First-principles data

At the DFT-r2SCAN level, Y2RuB10 (space group Pbam) shows an average QTAIM charge of Y of 1.96 e, an average QTAIM charge of Ru of -0.34 e and an average QTAIM charge of B of -0.36 e. At the DFT-r2SCAN level, epsilon-Mg23Al30 shows an average QTAIM charge of Mg of 1.46 e and an average QTAIM charge of Al of -1.12 e.